Simulation summary

Crystal	Space group	System	Theory	Remark	ΔE‡_diss from H₂S(g) (r²SCAN) [eV]
(100)-oriented Pd₃NaB surface	Pm-3m	-	DFT (r2SCAN)	on the NaPd side of (100), with the saddle 0.49 eV below the gas	0.00
(101)-oriented Pd₄BaP₂ surface	P4₂/mnm	-	DFT (r2SCAN)	on (101), with the saddle 0.72 eV below the gas	0.00
Co3Ni5	P2/m	(012) surface	the study of a molecule's splitting in DFT (r2SCAN, on a path from the gas that only a learned potential relaxed)	on (012)	0.00
(041)-oriented Pd₅MnMg₂ surface	Pbam	-	DFT (r2SCAN)	on (041), with the saddle 0.45 eV below the gas	0.00